## (CH3)2NNH2 adsorbed on the Ir(111) surface with 1.9 preadsorbed Cp ligands per nm², surface cell area 1.61 nm²
rev-vdW-DF2 results
remark: the layer has a lower arrangement that the search missed
q_ads (Bader): 0.16 e
ΔWF on adsorption: -0.21 eV
highest harmonic vibrational frequency of the adsorbate: 3198 cm^-1

## OH adsorbed on Mo(110) precovered with 4.5 N(CH3)2 per nm², 1.12 nm² cell
rev-vdW-DF2 results
q_ads (Bader): -0.64 e
ΔWF on adsorption: -0.17 eV
highest harmonic vibrational frequency of the adsorbate: 3564 cm^-1

## CH3CHOH adsorbed on Ru(0001) precovered with 1.3 dmpd per nm², 1.59 nm² cell, dmpd: 2,4-dimethylpentadienyl
rev-vdW-DF2 results
q_ads (Bader): -0.30 e
ΔWF on adsorption: -0.19 eV
highest harmonic vibrational frequency of the adsorbate: 3430 cm^-1

## CHCHCCHCHC_ads on rhodium (100)
rev-vdW-DF2 results
q_ads (Bader): -0.74 e
ΔWF on adsorption, 1.16 nm² per adsorbate: -0.68 eV
highest harmonic vibrational frequency of the adsorbate: 3057 cm^-1